Computed values

Formula  Space group  Theory  Remark  Formation energy referenced to the Fm-3m phases of PbTe and PbS [meV/atom]
Pb4TeS3  Pm-3m  SevenNet-l3i5 (machine-learned potential)  doubtful: the cell and its end members may not have kept one structure  60.13